Simulation summary

InGaZnO₄ (amorphous), Zn atom (bonded to 4 O; 2.99 Å from the defect) at an O vacancy (charge +2; the missing O was bonded to 1 In, 1 Ga and 1 Zn; nearest metals In at 1.7 Å, Zn at 2.1 Å, Zn at 3.0 Å, Ga at 3.1 Å and Ga at 3.4 Å) | r²SCAN (remark: not checked against measurements; a learned potential made the glass; includes a lasting rearrangement of the glass; without the cell's charged background, about 0.2 eV higher per unit of positive charge; with the core hole its sign may differ) | initial-state Zn 1s binding-energy shift (relative to its element's mean in the defect-free film) 0.19 eV | initial-state Zn 1s binding-energy shift (relative to the same atom without the defect) -0.25 eV